{"compound": "monoclinic Y₄AuGaO", "space_group": "P2₁/m, no. 11", "system": "neutral point defect Ga_{Y} (next to 1 O), 28-atom cell, from the pure elements", "method": "r2SCAN+SOC", "remark": "doubtful: it includes the strain energy of another functional's geometry", "formation enthalpy [eV]": 1.3}
{"compound": "(110)-oriented tetragonal YSc₄ surface", "space_group": "I4/m, no. 87", "system": "15.5 Å film", "method": "WC", "electronic density of states near the Fermi level (within about 0.2 eV) [states/eV per atom]": 2.026}